First-principles data

[PET-OMat-S (machine-learned potential)] Zn5MgS6 (No. 156): mean atomic volume = 20.7 A^3/atom